(11-20)-oriented Ga3AlP3Sb surface (space group R3m, #160), slab thickness = 9.9 Å by DFT-PBEsol -> surface energy γ 0.7 J m⁻²